First-principles data

With TASK, we obtain for Ca2SnS4 [P-4] a calculated energy difference ΔE_g between the smallest direct and fundamental band gaps in TASK of 0.00 eV. With TASK, we obtain for P2SeS4 [C2/c] a calculated energy difference ΔE_g between the smallest direct and fundamental band gaps in TASK of 0.14 eV. Calculations on VPO5 [P63/m] with TASK yield a calculated energy difference ΔE_g between the smallest direct and fundamental band gaps in TASK of 0.02 eV. With TASK, we obtain for orthorhombic SrCaGe [Pnma] a calculated energy difference ΔE_g between the smallest direct and fundamental band gaps in TASK of 0.00 eV. With TASK, we obtain for orthorhombic Ca2As2O7 [Imma] a calculated energy difference ΔE_g between the smallest direct and fundamental band gaps in TASK of 0.32 eV. Calculations on cubic Ca4As6O19 [I23] with TASK yield a calculated energy difference ΔE_g between the smallest direct and fundamental band gaps in TASK of 0.02 eV. Calculations on trigonal KLaAg6Sc3SbO12 [P312] with TASK yield a calculated energy difference ΔE_g between the smallest direct and fundamental band gaps in TASK of 0.00 eV.